Computed values

Compound  Space group  Case  Method  Remark  Result
Sn4Ge3  C2/m  +2.4% biaxial strain in the (010) plane  DFT (PBE)  doubtful  strain energy 2.664 meV atom⁻¹
Al8BaSr  Cmmm  uniaxially strained by +1.6% along [100], zero transverse strain  DFT (PBE)  -  strain energy 1.777 meV atom⁻¹; uniaxial normal stress (compression negative) 1.498 GPa
AsGa2P  Cm  uniaxially strained by +1.6% along [001], zero transverse strain  MACE-MPA-0 (machine-learned potential)  -  strain energy 2.223 meV atom⁻¹; uniaxial normal stress (compression negative) 1.972 GPa
AlMgO5P  P21/c  sheared by +2.25% between the [010] and [001] axes  r2SCAN meta-GGA  -  strain energy 0.956 meV atom⁻¹; τ 1.097 GPa
LaAlSi  I41md  -2.4% biaxial strain in the (001) plane  DFT-LDA  -  strain energy 13.92 meV atom⁻¹; direction-averaged in-plane stress σip (positive for tension) -4.458 GPa
GaIn2Sb3  Imm2  uniaxially strained by +1.6% along [010], zero transverse strain  DFT (PBE)  -  strain energy 1.967 meV atom⁻¹; uniaxial normal stress (compression negative) 1.124 GPa
CdI2-type Br2Mg  -  biaxial ε∥ = +0.5%, (0001) plane  DFT-LDA  -  strain energy 0.288 meV atom⁻¹; direction-averaged in-plane stress σip (positive for tension) 0.365 GPa
CsLaS2  R-3m  biaxial ε∥ = +1%, (0001) plane  DFT (PBE)  -  strain energy 1.272 meV atom⁻¹; direction-averaged in-plane stress σip (positive for tension) 0.751 GPa
Pb3Se2Sn2Te3  I4mm  uniaxially strained by -1.5% along [110]  PET-MAD-S 1.6 (machine-learned potential)  -  strain energy 2.523 meV atom⁻¹; uniaxial normal stress (compression negative) -1.693 GPa
BiSb5Te6  P3m1  biaxial ε∥ = +0.8%, (0001) plane  PBE+D3(BJ)  -  strain energy 0.950 meV atom⁻¹; direction-averaged in-plane stress σip (positive for tension) 0.589 GPa
Nb2O6SrTa  Amm2  biaxial ε∥ = -2%, (100) plane  r2SCAN meta-GGA  doubtful  strain energy 15.17 meV atom⁻¹
Ruddlesden–Popper La2Na2O10Ti3  -  biaxial ε∥ = +4.5%, (001) plane  PET-OMAD-S (machine-learned potential)  -  strain energy 34.40 meV atom⁻¹; direction-averaged in-plane stress σip (positive for tension) 9.192 GPa
Ta  Im-3m  +2% biaxial strain in the (001) plane, other dimensions held  CHGNet 0.3.0 (machine-learned potential)  -  strain energy 17.67 meV atom⁻¹; direction-averaged in-plane stress σip (positive for tension) 7.582 GPa
GaN3Sc2  P-3m1  biaxial ε∥ = -1%, (0001) plane  DFT (PBEsol)  -  strain energy 3.708 meV atom⁻¹; direction-averaged in-plane stress σip (positive for tension) -5.360 GPa
O8SiSn3  Pmmm  (010) biaxial strain, ε∥ = +2%, ε⊥ = 0  rigid-ion Morse (force field)  -  strain energy 14.54 meV atom⁻¹; direction-averaged in-plane stress σip (positive for tension) 10.01 GPa
Al2GaInO6  R3  uniaxially strained by -1.5% along [11-20]  DFT (PBE)  -  strain energy 2.143 meV atom⁻¹; uniaxial normal stress (compression negative) -4.352 GPa
C15 Au2Pb  -  biaxial ε∥ = +2%, (001) plane  PET-OMat-S (machine-learned potential)  -  strain energy 0.608 meV atom⁻¹; direction-averaged in-plane stress σip (positive for tension) 0.343 GPa
AgAlO2  Pna21  biaxial ε∥ = -2.4%, (010) plane  DFT (PBEsol)  -  strain energy 6.516 meV atom⁻¹; direction-averaged in-plane stress σip (positive for tension) -3.275 GPa
AlIn4P5  R3m  uniaxially strained by -1% along [0001]  GFN1-xTB (tight binding)  -  strain energy 0.730 meV atom⁻¹; uniaxial normal stress (compression negative) -0.916 GPa
Ba2ScTaO6  P4/mmm  +1.5% biaxial strain in the (110) plane, other dimensions held  DFT (PBE)  -  strain energy 6.031 meV atom⁻¹; direction-averaged in-plane stress σip (positive for tension) 4.615 GPa
Ge4HfO16Si2Sn  C2/m  sheared by +1.5% between the [001] and [010] axes  PET-OMAD-S+D3(BJ) (machine-learned potential)  -  strain energy 0.895 meV atom⁻¹; τ 1.955 GPa
RuNiAl2  P4mm  +1.5% uniaxial strain along [001], other dimensions held  SevenNet-l3i5 (machine-learned potential)  -  strain energy 2.092 meV atom⁻¹; uniaxial normal stress (compression negative) 3.366 GPa
NiAs-type MoN  -  uniaxially strained by +0.75% along [0001]  DFT (PBE)  doubtful  strain energy 1.013 meV atom⁻¹
AlInO3  Cm  biaxial ε∥ = +1.6%, (010) plane  PET-OMAD-S (machine-learned potential)  -  strain energy 5.647 meV atom⁻¹; direction-averaged in-plane stress σip (positive for tension) 4.938 GPa